Calculated properties

orthorhombic CrZr$_{4}$O$_{8}$ (P2$_{1}$2$_{1}$2) / r2SCAN / energy above the convex hull of competing phases 109 meV atom⁻¹ / density of states at the Fermi energy 0.07 per eV per atom
BaCaCl4F16 (I-4) / r2SCAN+rVV10 / energy above the convex hull of competing phases 26 meV atom⁻¹
tetragonal La$_{5}$Cu$_{4}$GaAl$_{15}$ (I4) / r2SCAN / energy above the convex hull of competing phases -9 meV atom⁻¹
monoclinic Ba$_{2}$SrPb$_{2}$Sn$_{4}$ (C2/m) / r2SCAN+rVV10 / energy above the convex hull of competing phases 13 meV atom⁻¹ / atomisation energy per atom 3.60 eV per atom / density of states at the Fermi energy 0.01 per eV per atom
orthorhombic CaF$_{2}$ (Fddd) / r2SCAN / energy above the convex hull of competing phases 314 meV atom⁻¹
YAu3S3 (P2/c) / r2SCAN+rVV10 / energy above the convex hull of competing phases 47 meV atom⁻¹
BaCa2MnPHF4 (R3m) / r2SCAN / energy above the convex hull of competing phases 93 meV atom⁻¹
triclinic Y$_{2}$BiNiO$_{6}$ (P1) / r2SCAN+U+rVV10 / energy above the convex hull of competing phases 77 meV atom⁻¹
Zn2Sn2As3P (P1) / r2SCAN+rVV10 / energy above the convex hull of competing phases 2 meV atom⁻¹
tetragonal Ba$_{2}$PtO$_{2}$ (I4/mmm) / r2SCAN (remark: with spin-orbit coupling) / energy above the convex hull of competing phases 53 meV atom⁻¹
monoclinic Sr$_{3}$Tm$_{2}$Si$_{5}$ (P2$_{1}$/m) / r2SCAN / energy above the convex hull of competing phases 54 meV atom⁻¹ / density of states at the Fermi energy 0.41 per eV per atom